Within DFT (r2SCAN), Zn5Au3Ag (P63/mcm) is found to have a real part of the dielectric function at 633 nm of -24 and an imaginary part of the dielectric function at 633 nm of 18.
Within DFT (r2SCAN), AuY4SeS2 (P2/m) is found to have a real part of the dielectric function at 633 nm of -1.6 and an imaginary part of the dielectric function at 633 nm of 9.8.
Zn7Sc2 (Cmcm) was studied in DFT (r2SCAN), where its real part of the dielectric function at 633 nm equals -5.3 and its imaginary part of the dielectric function at 633 nm equals 26.
HfCuSn (P63mc) was studied in DFT (r2SCAN), where its real part of the dielectric function at 633 nm equals 4.1 and its imaginary part of the dielectric function at 633 nm equals 18.
Within DFT (r2SCAN), Ta5Ru6Al (Immm) is found to have a real part of the dielectric function at 633 nm of 12 and an imaginary part of the dielectric function at 633 nm of 30.
Within DFT (r2SCAN), Ta4LaO12 (Im-3m) is found to have a real part of the dielectric function at 633 nm of 4.4 and an imaginary part of the dielectric function at 633 nm of 0.21.
AlZn5Pd4 (C2/m) was studied in DFT (r2SCAN), where its real part of the dielectric function at 633 nm equals -12 and its imaginary part of the dielectric function at 633 nm equals 3.8.
GaZnSr2 (P21/m) was studied in DFT (r2SCAN), where its real part of the dielectric function at 633 nm equals -3.8 and its imaginary part of the dielectric function at 633 nm equals 9.7.